Computed values

When double perovskite La2MgTiO6 is calculated with the RPA on the bulk modulus (on r2SCAN's orbitals), the bulk modulus in the random-phase approximation is 158.5 GPa.